We ran r²SCAN molecular dynamics on one impact of a neutral 5 eV H atom on (2×1)-reconstructed silicon (100) surface with one fluorine atom bonded to each dimer atom (incident along the normal, on a line that passes 1.31 Å from Si 2.5 Å below the top and 0.63 Å from Si 3.9 Å below the top, slab at 0 K, depths below the host's highest atom, negative above it) (remark: one trajectory, not a mean) and found that its ΔE_pot at 0.3 fs is -0.01 eV, its ΔE_pot at 2.3 fs is 0.00 eV, its ΔE_pot at 4.4 fs is 0.04 eV, its ΔE_pot at 6.4 fs is 0.04 eV, its ΔE_pot at 8.5 fs is -0.05 eV and its ΔE_pot at 10.5 fs is -0.18 eV.